First-principles data

| compound | space group | case | theory | remark | harmonic vibrational frequency (72-site supercell, single k-point) [cm⁻¹] |
|---|---|---|---|---|---|
| wurtzite gallium nitride | #186 | Li_Ga–F_N pair, charge 0, Cs symmetry, local vibrational mode: the highest of 6, mostly of atoms other than the defect's Li and F | RPBE at r²SCAN's lattice | may lie within the host's longitudinal optical band | 749 |